First-principles data

At the r2SCAN level, a (111) slab of orthorhombic Cs4 H2 I3 P1 [Fmm2, no. 42] shows a γ_surf of 0.1 J m-2.
According to r2SCAN, a (010) slab of monoclinic Al1 Be3 Mn12 Nb8 [P2/m, no. 10] has a γ_surf of 2.2 J m-2.
At the r2SCAN level, a (111) slab of tetragonal B3 Cr5 [I4/mcm, no. 140] (spin-paired calculation) shows a γ_surf of 3.8 J m-2.
At the r2SCAN level, the (110) surface of Ca4Y4Mn2Fe3Zr3O24 [Cc] shows a γ_surf of 1.3 J m-2.